Computed values

Pd grain-boundary diffusion in fcc Cu along the Σ5 (210)[001] symmetric tilt boundary
functional: r²SCAN
remark: this method missed its lab check
energy of the segregated solute minus that at its most stable site in bulk Cu: -0.34 eV